Computed values

MACE-MPA-0 (machine-learned potential) predicts that rhombohedral Na2TaNbO6 (space group R-3) has a C44 of 24.09 GPa, a ν_VRH of 0.327, a polycrystalline longitudinal sound velocity of 6.020 km/s, a transverse sound velocity vt of the polycrystalline aggregate of 3.052 km/s and a Debye temperature from elastic constants of 441.1 K.
PBEsol gives an atomically thin sheet of NbS2 a formation enthalpy of -1.11 eV/atom.
LDA gives purple gold (Al2Au) (remark: without LO-TO splitting) a maximum zone-center phonon frequency (no LO-TO splitting) of 270 cm^-1.
PBEsol predicts that orthorhombic Rb2TaNbO6 (space group Pmm2) has a density of 5.619 g/cm3, a mean NN distance of 2.081 Å, a cell length a of 3.830 Å, a b lattice parameter of 7.658 Å, a c-axis lattice parameter of 5.450 Å and a Rb-site bond length averaged over the 12 nearest neighbours of 3.189 Å.
LDA predicts that MoAsBr (space group R3m) (at 1 GPa) has a lowest ω_opt(Γ) (< 0 if imaginary) of 150.3 cm^-1.
PBEsol gives orthorhombic SnTiO2Se (space group Pmm2) (P = 5 GPa) a volume per atom of 15.4 Å^3/atom.
PBE gives a sheet of Mo2SSe3 (remark: doubtful) an ionization energy of 5.61 eV.
rSCAN gives rhombohedral Li2GeMoO6 (space group R-3) a computed smallest valence-to-conduction band gap at the same k-point of 2.785 eV.